SrCN2 in C2/m by G0W0 with the Bethe-Salpeter equation (from r2SCAN) => G0W0-BSE energy of the first direct exciton 5.54 eV, calculated exciton binding energy E_b accounted for in the optical band gap 1.18 eV
BaSrTi2O6 in P4/mmm by G0W0 with the Bethe-Salpeter equation (from r2SCAN) => G0W0-BSE energy of the first direct exciton 3.44 eV, calculated exciton binding energy E_b accounted for in the optical band gap 0.24 eV
TiOBrF in Cmcm by G0W0 with the Bethe-Salpeter equation (from r2SCAN) => G0W0-BSE energy of the first direct exciton 2.69 eV, binding energy of the lowest-lying singlet exciton with one-shot GW energies 0.61 eV
Ta9CoO24 in P1 by G0W0 with the Bethe-Salpeter equation (from r2SCAN) => G0W0-BSE energy of the first direct exciton 0.98 eV, binding energy of the lowest-lying singlet exciton with one-shot GW energies 1.82 eV
RhTa5O14 in P-1 by G0W0 with the Bethe-Salpeter equation (from r2SCAN) => G0W0-BSE energy of the first direct exciton 1.88 eV, binding energy of the lowest-lying singlet exciton with one-shot GW energies 1.20 eV
cubic BAs in F-43m by G0W0 with the Wannier-Mott model (from r2SCAN) (remark: with the binding by the Wannier-Mott model) => G0W0-BSE energy of the first direct exciton 4.27 eV
GeSiB5 in C2 by G0W0 with the Wannier-Mott model (from r2SCAN) (remark: with the binding by the Wannier-Mott model) => G0W0-BSE energy of the first direct exciton 2.71 eV
LaAlN2 in P21/c by G0W0 with the Bethe-Salpeter equation (from r2SCAN) => G0W0-BSE energy of the first direct exciton 3.92 eV, calculated exciton binding energy E_b accounted for in the optical band gap 0.21 eV
YHSe in P-6m2 by G0W0 with the Wannier-Mott model (from r2SCAN) (remark: with the binding by the Wannier-Mott model) => G0W0-BSE energy of the first direct exciton 3.22 eV
beta-SiC by G0W0 with the Wannier-Mott model (from r2SCAN) (remark: with the binding by the Wannier-Mott model) => G0W0-BSE energy of the first direct exciton 5.95 eV